Calculated properties

We ran RPBE//r2SCAN+rVV10 on the reaction Si (adatom) + Ga (top layer) → Si (top layer) + Ga (adatom) (incorporation of an adatom) on bare GaN(11-20) (1.14 nm² cell) (remark: not checked against measurements) and found that its ΔE of incorporation (negative = energetically favorable) is -2.05 eV. We ran r2SCAN with half a core hole on a hydroxyl's O at interstitial H (charge +1) in amorphous mixed oxide of indium, gallium and zinc in the atomic proportions 1:2:1 (remark: such values missed their lab check; a learned potential made the glass; some sites include a lasting rearrangement of the glass) and found that its O K-edge absorption centroid (528–548 eV, 1 eV broadening, calibrated to the measured ZnO peak, maximum over 15 sites) is 540.69 eV, its O K-edge centroid scatter (1σ, 15 sites) is 0.28 eV, its O K-edge XANES onset energy shift with respect to the same atom in the defect-free host, 15-site average is 1.85 eV, its shift of the O K-edge absorption threshold with respect to the same atom in the absence of the defect, minimum across 15 sites is 0.96 eV, its edge-onset shift ΔE in the O K-edge absorption spectrum versus the same atom in the defect-free host, highest of 15 sites is 2.52 eV and its site-to-site variation in the shift of the oxygen K-edge onset (1σ, 15 sites) is 0.42 eV. When the reaction Al(N(CH3)2)(acac)* → Al(acac)* + N(CH3)2* on Al/Ir-terminated IrAl(110) (acac: acetylacetonate) is calculated with optB88-vdW//rev-vdW-DF2 (remark: this method puts whole depositions too far uphill), the reaction energy E_rxn, non-interacting separate adsorbates is 0.66 eV. We ran r2SCAN+rVV10 on Al adatom on free-standing monolayer h-BN and found that its ground-state charge for electron chemical potential at midgap is 0.00 e. When P_Mo in Mo(100) (site depth 1.4 Å) is calculated with BEEF-vdW on rescaled rev-vdW-DF2 geometries (remark: the same calculation in rev-vdW-DF2 missed its lab check on pure metals), the ΔE_sub (P from PH3(g) − 3/2 H2(g), Mo to Mo(s)) is -0.28 eV and the E_seg (vs. equivalent site 4.6 Å deep, negative when this site is preferred) is -0.60 eV. When HF2⁻ attack on the phosphosilicate glass (PSG) model cluster Si(OH)3-OPO(OH)2 in water with rupture of the Si–O bond (3 further explicit waters, etchant at 1 mol/L, associative path) is calculated with ωB97M-V/SMD//B3LYP-D4 (remark: this method missed its lab check), the Gibbs free energy barrier at 25 °C (largest rise from the reactants or any preceding minimum) is 25.6 kJ mol⁻¹ and the lg(k/s⁻¹) per bond from Eyring theory at 25 °C and c(etchant) = 1 mol/L is 8.3. When a Si atom (bonded to O and 3 C) of intact adsorbed SiMe3(OEt) on amorphous Al2O3 bearing 7.2 OH groups per square nanometer (coverage 0.90 per nm²) is calculated with r2SCAN+rVV10 (remark: one small patch, and a learned potential made the glass; the surface is metastable, as it has a lower form), the d(Si–O) is 1.74 Å, the d(Si–C) is 1.86 Å and the vertical position with respect to the top non-H surface atom prior to adsorption is 1.4 Å. When the homogeneous gas reaction in which ZnCl2 and SiH2Cl2 swap ligands to yield ZnHCl and SiHCl3 is calculated with ωB97M-V//ωB97X-D3(BJ) (remark: not checked against measurements), the enthalpy of the singlet transition state relative to the separated reactants at 298 K is 85.2 kJ mol⁻¹. We ran HISS + transition-state theory with r2SCAN prefactors on H_i defect in amorphous In-Ga-Zn oxide, cation ratio In:Ga:Zn = 2:1:2 (161-atom sample no. 2) (remark: a learned potential made the glass; the activation energy is too high, to judge by measurements; the highest saddle's energy is only estimated) and found that its Ea(D) of the defect (q = +1, 100–400 °C) is 1.66 eV and its log10 of the frequency factor D0 for diffusion in cm²/s, charge +1, 100–400 °C is -1.0. When interstitial O in amorphous In-Ga-Zn oxide (In:Ga:Zn = 10:1:1) (at a site where it rests at charge 0 as a peroxide ion, with O bonded to In at 2.09 Å, In at 2.24 Å, and O bonded to Zn at 2.06 Å, In at 2.14 Å, Fermi level at the conduction band minimum, against ½O2) is calculated with r²SCAN (remark: a learned potential made the glass; not checked against measurements, and a related check on crystals missed; one site in one model), the charged-state formation energy (q = 0) is 0.69 eV and the charged-state formation energy (q = -2) is -0.61 eV. We ran rev-vdW-DF2 on the band of the antisymmetric deformation of CH3 bonded to Si (2 modes per cell) at the reacting site after the step SiH3CH3(g) → SiH2CH3* + H* (at neighbouring atoms of two dimers in one row (bare Si and bare Ge)) on clean Si(001)-2×1 (2.4 nm² cell) (remark: the product may have lower forms) and found that its intensity-weighted average harmonic wavenumber is 1396 cm^-1. We ran transition-state theory on r2SCAN+rVV10 on MoCl5 adsorbed on a full inhibitor layer of ethanol (bound by EtOH → C2H5O* + ½ H2; 4.2 per nm²), less one molecule per cell, on bare Pt(111) (1.67 nm² cell, gas at 10 Pa) (remark: not checked against measurements; with estimated vibrations) and found that its common logarithm of the fraction of sites occupied by the intact molecule at equilibrium at 400 °C, disregarding reactions is -0.8. We ran r2SCAN on HSE06 geometries on interstitial fluorine neighboring a silicon monovacancy in 4H-carborundum [P63mc] (4H polytype, charge -1, spin 1, on the hexagonal site of Si, about Cs symmetry, nucleus: C with 3 Si at 1.81 to 1.83 Å, with the most spin, mean of 3 alike) and found that its integrated spin magnetization in the atom's Voronoi volume is 0.526 electrons. When RuAl [Pm-3m] (under a constant hydrostatic tension of 2 GPa, in shear on (110) along [001], other stresses relaxed, stress and strain counted from the hydrostatic state) is calculated with r²SCAN (remark: run without spin, though a magnetic state lies lower at the highest stress; past the first instability in r2SCAN), the enthalpy per atom relative to the unsheared state at a shear strain of 21% is 195.2 meV/atom, the enthalpy per atom relative to the unsheared state at a shear strain of 22.7% is 220.1 meV/atom, the enthalpy per atom relative to the unsheared state at a shear strain of 24.5% is 246.9 meV/atom and the enthalpy per atom relative to the unsheared state at a shear strain of 28% is 297.3 meV/atom. We ran a collision-limit estimate on PBE0-D3(BJ) on the gas-phase reaction [LaEt3]2 → 2 LaEt3 (remark: not checked against measurements) and found that its log10 k∞ (s⁻¹), upper bound, 200 °C is -1.0, its log10 k∞ (s⁻¹), upper bound, 300 °C is 2.4 and its log10 k∞ (s⁻¹), upper bound, 400 °C is 4.8. We ran PBEsol ΔSCF on r2SCAN+rVV10 geometries on a B atom (in B2H4; bonded to 4 H and B) of reacted B2H6 (split into B2H4 (on Ir and O) and 2 × H (on Ir)) on Ir(111) with a quarter monolayer of O adsorbed at fcc hollows in a (2×2) pattern (coverage 0.98 per nm²) (remark: not checked against measurements; other products may be lower) and found that its ΔBE(B 1s) vs. B bonded to 4 H and B in B2H6(g) after adding Φ of the adsorbate-free surface is -3.03 eV. We ran r2SCAN-D4//ωB97X-D3(BJ) on the gas-phase dissociative ionization e⁻ + Ta(NEt)H3 → Ta(NEt)H2 + H⁺ + 2 e⁻ (remark: not checked against measurements) and found that its Eth (thermochemical, 0 K) is 16.94 eV. When EtCOOH adsorbed on bare cubic TaN(100), distorted (coverage 0.65 per nm², intact) is calculated with rev-vdW-DF2 (remark: the same calculation in r2SCAN+rVV10 missed its lab check; the thin slab distorts; the surface is metastable, as it has a lower form; at best metastable, as a reacted form is lower in r2SCAN+rVV10), the energy of adsorption, negative when adsorption is favorable is -1.78 eV. We ran ωB97M-V//ωB97X-D3(BJ) on the gas-phase dissociative ionization e⁻ + TaCl2(OH) → TaCl(OH)⁺ + Cl + 2 e⁻ (remark: not checked against measurements; a ground state's spin is unsure; spin-contaminated) and found that its Eth (thermochemical, 0 K) is 12.26 eV. We ran HISS on V_O defect in the interface region of a-Al2O3 on a-InGa3Zn2O8 (3.9 Å into the amorphous InGa3Zn2O8 from interface 2, at a site bonded to 2 Ga + 1 Zn) (remark: one site in one model; one charge is only metastable; the glass itself may hold the carrier; a lower structure may be missing; the same calculation in HSE06 missed its lab check) and found that its defect level (+2/+1) above EV of a-InGa3Zn2O8 is 4.00 eV. We ran r2SCAN ΔSCF on an O atom (bonded to 2 Hf at 1.99 to 2.10 Å and 1 Zr at 2.13 Å; 3.6 Å into the orthorhombic Hf0.5Zr0.5O2 from the electrode's outer plane that the polarization points away from) in a stack of TiN(111)/orthorhombic Hf0.5Zr0.5O2/TiN(111) stack (remark: atoms' shifts narrowly missed their lab check; one small model of the interface; the stack's own moments are left out; the oxide's binding energies are probably too high) and found that its O 1s core-electron binding energy (CEBE) from the Fermi level, with one-line calibration to experiment is 531.51 eV. We ran transition-state theory on r2SCAN+rVV10 on a single Cu adatom at a close-packed step, with Mg in every second site of its edge, of Cu(100) (remark: this method missed its lab check on barriers; the search for paths was incomplete; the adatom is metastable, as it's lower once it enters or rearranges the surface; the added element's arrangement is assumed) and found that its k_terrace per path for hopping (T = 25 °C) is 58 s⁻¹, its k_terrace per path for hopping (T = 100 °C) is 8600 s⁻¹, its k_terrace per path for hopping (T = 250 °C) is 2.5e+06 s⁻¹ and its k_terrace per path for hopping (T = 400 °C) is 6e+07 s⁻¹. When the reaction CO2* → CO* + O* on Al/Ni-terminated NiAl(110) precovered with 4.3 CO per nm² (0.94 nm² cell) is calculated with optB88-vdW//rev-vdW-DF2 (remark: the same calculation in rev-vdW-DF2 missed its lab check on clean surfaces' barriers; the saddle is mainly another motion than the bond's breaking), the energy barrier for the surface reaction from the adsorbed initial state is 0.49 eV, the reverse activation barrier from the separately adsorbed products is 1.46 eV and the change in transition-state energy from the clean surface, with both energies relative to the gas is -0.20 eV. We ran HSE06 (partly with r2SCAN force constants) + T-matrix and Boltzmann transport on a zinc substitutional on aluminum in zinc-blende aluminium arsenide [F-43m] (charge -1, no free-carrier scattering, 1e20 defects/cm³, 300 K, relaxation-time approximation) (remark: the same calculation in r2SCAN missed its lab check on dopants that give free carriers; the defect's scattering is probably a little low) and found that its phonon frequency at 50% cumulative lattice thermal conductivity is 1.8 THz and its phonon mean free path at 50% cumulative thermal conductivity is 290 nm. When the reaction Ti(CH3CH(CH3)O)2(NH3)* → Ti(CH3CH(CH3)O)2* + NH3* on N/Ti-terminated TiN(100) is calculated with r2SCAN+rVV10//rev-vdW-DF2 (remark: the same calculation in rev-vdW-DF2 missed its lab check), the energy barrier for the surface reaction from the adsorbed initial state is 0.41 eV. We ran LDA on polar orthorhombic (Pca2_1) ZrO2, Gd on 3.12% of cation sites, Sc on 3.12% of cation sites, compensating O vacancies on 1.56% of O sites (stress-free, one quasi-random Zr30GdScO63 cell, uniform polarization reversal through the tetragonal structure) (remark: not checked against measurements) and found that its ferroelectric switching energy barrier is 27.0 meV per formula unit, its energy difference between the reversed and initial states at fixed dopant positions is 8.1 meV per formula unit and its Psp (half the switching charge along c) is 51.5 μC/cm². We ran B3LYP-D4/C-PCM with no outer waters on [Cu(C3H2O4)(OH)(H2O)2]⁻ in aqueous solution (square pyramidal, doublet, ligand bound by 2 carboxyl O; ligand, in any protonation state: malonate) and found that its bond distance d(O–H) for the H with the most positive atomic charge is 0.971 Å, its zero-point energy is 300.3 kJ mol⁻¹ and its Cu coordination number is 5. When ordered Mg0.5Zn0.5Ag [Fm-3m] is calculated with TASK (remark: not checked against measurements), the ballistic-limit conductance per cross-sectional area, current crossing the (001) plane is 0.841 ×10¹⁵ S/m², the ballistic-limit conductance per cross-sectional area, current crossing the (110) plane is 0.825 ×10¹⁵ S/m², the ballistic-limit conductance per cross-sectional area, current crossing the (111) plane is 0.861 ×10¹⁵ S/m² and the ballistic conductance per area, mean over all planes is 0.841 ×10¹⁵ S/m². We ran GGA-PBEsol on wurtzite AlN with Be on 8.33% of the cation sites and O on 8.33% of the anion sites (stress-free, one quasi-random Al44Be4N44O4 cell, single domain) (remark: not checked against measurements) and found that its piezoelectric tensor component e33 is 1.71 C/m², its piezoelectric tensor component e31 is -0.36 C/m², its piezoelectric tensor component e15 is -0.25 C/m² and its substrate-clamped piezoelectric coefficient (e31,f) is -0.83 C/m². When Mo on Zn's site in wurtzite ZnO [P63mc] (charge +4, no free-carrier scattering, 1e20 defects/cm³, averaged over directions) is calculated with HSE06 (partly with r2SCAN force constants) + T-matrix and Boltzmann transport (remark: the same calculation in r2SCAN missed its lab check on dopants that give free carriers; the defect's scattering is probably a little low; the change in the bonds probably reaches beyond the atoms calculated; rough, as an atom is too loosely held to be harmonic), the phonon thermal conductivity at 200 K is 24.8 W/m·K, the phonon thermal conductivity at 400 K is 15.2 W/m·K and the phonon thermal conductivity at 600 K is 11.1 W/m·K. When the gas-phase reaction YCp2(NHtBu) → YCp2 + NHtBu is calculated with a collision-limit estimate on CCSD(T)//PBE0-D3(BJ) (remark: not checked against measurements; the program warned about an electronic state), the log10 k∞ (s⁻¹), upper bound, 200 °C is -23.2, the log10 k∞ (s⁻¹), upper bound, 300 °C is -15.6 and the log10 k∞ (s⁻¹), upper bound, 400 °C is -10.2. We ran transition-state theory on CCSD(T)//PBE0-D3(BJ) on the gas-phase reaction SiMe3(tBu) → SiHMe3 + Me2C=CH2 (remark: not checked against measurements) and found that its log10 of the high-pressure-limit rate constant in s⁻¹ at 200 °C is -28.7, its log10 of the high-pressure-limit rate constant in s⁻¹ at 300 °C is -21.3 and its log10 of the high-pressure-limit rate constant in s⁻¹ at 400 °C is -16.1.